DFT results

[evGW0 from r²SCAN] GaIn3Pt4Ta4 in P-43m: minimum vertical QP gap in eigenvalue-only self-consistent GW with fixed W (evGW0) = 1.45 eV
[r2SCAN] Ni3CoSi4 in P21/m: theoretical density = 6.11 g cm⁻³, energy above the convex hull of competing phases = 9 meV atom⁻¹, crystal binding energy relative to isolated atoms = 5.14 eV atom⁻¹, electronic density of states at the Fermi level N(EF) = 0.26 per eV per atom
[the study of adsorption in HSE06 (starting from r²SCAN's structures)] In3Pd2Tm3 (11-21) surface in P-62m (remark: on one of two sides that nearly tie): H adsorption energy (HSE06) = -0.66 eV, adsorption energy E_ads of CO calculated with the HSE06 hybrid functional = -0.96 eV, ΔE_ads(H) − ΔE_ads(CO) (HSE06) = 0.30 eV
[r²SCAN+U+rVV10] CoO2 in P-31m: barrier height for layer gliding = 4.20 meV Å⁻², sliding energy barrier (higher value if there are two interlayer gaps) = 4.20 meV Å⁻²
[r²SCAN+rVV10] SiS in Cmcm, (010) surface: surface formation energy = 0.1 J m⁻²
[r2SCAN] CoCaB2 in Pnma: maximum atomic magnetic moment μ_max = 0.93 μ_B, μ_0M_s = 0.25 T, absolute DOS spin polarization at EF = 95 %, FM stabilisation energy against the most favourable competing order = 13 meV per magnetic atom
[HSE06] Al4CaBaSi4O16 in P-3: calculated Eg = 6.6 eV
[derived from a search for surface states (r²SCAN+rVV10)] Nd3AsSe3 in R3c (remark: may differ on a face or cut of like energy; 4f levels left out): surface-to-bulk band gap ratio (semilocal DFT) = 99 %